Computed values

We ran derived from HSE06 and from an estimate of the branch point (r²SCAN) on olivine-type cadmium orthogermanate and found that its shifted branch-point energy relative to the conduction band minimum is 0.25 eV.
When TeO3 (P321) is calculated with derived from HSE06 and from an estimate of the branch point (r²SCAN+rVV10), the shifted branch-point energy relative to the conduction band minimum is 1.320 eV.
When ordered In0.75Ga0.25N (Pmn21, no. 31) is calculated with derived from HSE06 and from an estimate of the branch point (r²SCAN), the shifted branch-point energy relative to the conduction band minimum is 0.64 eV.
We ran derived from HSE06 and from an estimate of the branch point (r²SCAN+rVV10) on Mg5Al2Te8 (I-4m2, no. 119) and found that its shifted branch-point energy relative to the conduction band minimum is -0.97 eV.
We ran derived from HSE06 and from an estimate of the branch point (r²SCAN+rVV10) on Hg4InGa7O16 (C2/m, no. 12) and found that its shifted branch-point energy relative to the conduction band minimum is 0.93 eV.
When BiMg9In15Sn7N32 (Cm, no. 8) is calculated with derived from HSE06 and from an estimate of the branch point (r²SCAN), the shifted branch-point energy relative to the conduction band minimum is 0.47 eV.
We ran derived from HSE06 and from an estimate of the branch point (r²SCAN) on PbGe15O32 (Cmmm, no. 65) and found that its shifted branch-point energy relative to the conduction band minimum is 0.01 eV.
We ran derived from HSE06 and from an estimate of the branch point (r²SCAN) on MgZnIn2N2S2 (Pca21, no. 29) and found that its shifted branch-point energy relative to the conduction band minimum is 0.19 eV.
When Bi2GeO5 (Cmc21, no. 36) is calculated with derived from HSE06 and from an estimate of the branch point (r²SCAN), the shifted branch-point energy relative to the conduction band minimum is -1.480 eV.